Calculated properties

interstitial H near the interface of SiO2 with the polar 4H-SiC faces, (0001) and (000-1), 3.1 Å into the amorphous SiO2 from interface 2, the C face, (000-1), of 4H-SiC against SiO2, bonded to 1 O at charge +1, bonded to 1 O at charge -1
functional: HSE06
remark: one site in one model; its rebonding leaves an atom further out short of a bond; the H stays a proton, with its electrons on the stack's own atoms; this method missed its lab check
isotropic part of the C-13 hyperfine tensor on the atom with the most spin, charge state 0: 100.5 MHz